First-principles data

formula & system & functional & remark & result \\
\hline
amorphous Ta2O5 with a surface OH density of 4.7 nm⁻² & surface Ta atom (bonded to 5 O, and to Cl of the adsorbate; 1.9 Å below the adsorbate-free surface's top heavy atom) beside reacted HCl (split into Cl (on Ta) and H (on O)), adsorbed at an areal density of 0.79/nm² & PBEsol ΔSCF on r2SCAN+rVV10 geometries & its lab check passed, but had no case like this; one small patch, and a learned potential made the glass; the surface is metastable, as it has a lower form; its calibration, in a metal, may not carry over; other products may be lower; less sure for a transition metal in a compound & EB(Ta 4f7/2) (adsorbate-free surface E_vac = 0, calibrated to one experimental line) 30.52 eV \\
uncovered (110) face of tantalum & surface Ta atom (bonded to H and 10 Ta, and to Si of the adsorbate; level with the adsorbate-free surface's top heavy atom) beside reacted SiH2I2 (split into SiH (on Ta), H (on Ta) and 2 × I (on Ta)), adsorbed at an areal density of 0.81/nm² & PBEsol ΔSCF on r2SCAN+rVV10 geometries & its lab check passed, but had no case like this; other products may be lower & EB(Ta 4f7/2) (EF = 0, calibrated to one experimental line) 21.76 eV; XPS chemical shift of Ta 4f7/2 from the substrate component 0.20 eV \\
α-cristobalite SiO2(101) surface with 4.9 single silanol groups per nm² & Ta atom (in a molecule with no bond to the surface; bonded to 5 N) of intact adsorbed Ta(NMe2)5, adsorbed at an areal density of 0.61/nm² & HSE06 ΔSCF on r2SCAN+rVV10 geometries & its lab check passed, but had no case like this; its calibration, in a metal, may not carry over; at best metastable, as a reacted form is lower; less sure for a transition metal in a compound & EB(Ta 4f7/2) (adsorbate-free surface E_vac = 0, calibrated to one experimental line) 29.39 eV \\
clean, distorted cubic TaN(100) surface & surface Ta atom (bonded to H and 5 N; 0.7 Å below the adsorbate-free surface's top heavy atom; one of 2 alike) beside intact adsorbed SiH2(NEt2)2, adsorbed at an areal density of 0.65/nm² & PBEsol ΔSCF on r2SCAN+rVV10 geometries & its lab check passed, but had no case like this; the thin slab distorts; the surface is metastable, as it has a lower form; the slab is probably too thin, so it may be 0.4 eV off; its calibration, in a metal, may not carry over & EB(Ta 4f7/2) (EF = 0, calibrated to one experimental line) 23.56 eV \\